We ran HSE06 on ThPtGe [P6_3mc, No. 186] and found that its atomic volume is 21.6 Å³/atom.
When AgGe4P3 [Amm2] is calculated with r²SCAN, the atomic volume is 21.5 Å³/atom.
When Cs2MnVO4 [I-4, No. 82] is calculated with r²SCAN+rVV10, the atomic volume is 18.4 Å³/atom.
We ran r²SCAN+rVV10 on RbLiHgCl4 [Ama2, No. 40] and found that its atomic volume is 28.3 Å³/atom.